| crystal | system | functional | remark | mean polar displacement of Ti along a [Å] | mean polar displacement of Ti along b [Å] | mean polar displacement of Ti along c [Å] |
|---|---|---|---|---|---|---|
| perovskite-type BaTiO3 in which sodium replaces 4 of the barium atoms and tantalum replaces 4 of the titanium atoms in 8 formula units | one SQS supercell, zero stress, Cc symmetry, a_pc ≤ b_pc ≤ c_pc | r2SCAN+rVV10 | not checked against measurements; includes local shifts around the defects | 0.040 | 0.069 | 0.069 |
| perovskite-type SrTiO3 in which sodium replaces 1 of the strontium atoms and niobium replaces 1 of the titanium atoms in 8 formula units | one fully relaxed SQS supercell, Cm symmetry, a_pc ≤ b_pc ≤ c_pc | LDA | not checked against measurements; omits the quantum motion that keeps real SrTiO3 non-polar; includes local shifts around the defects | 0.045 | 0.046 | 0.046 |